Calculated properties

With PBE+D3(BJ), we obtain for ZrSeTe (space group C2/m) a mean separation ⟨d⟩ between zirconium and its 6 closest neighbors of 2.787 Å. Calculations on ZrSnHf₂O₈ (space group Cmmm) ((1+1) SL) with DFT (PBE) yield a mean separation ⟨d⟩ between zirconium and its 6 closest neighbors of 2.117 Å. With r2SCAN meta-GGA, we obtain for Hf₂Zr₂CN₃ (space group Cm) ((4+4) SL) a mean separation ⟨d⟩ between zirconium and its 6 closest neighbors of 2.308 Å and a mean separation ⟨d⟩ between hafnium and its 6 closest neighbors of 2.275 Å.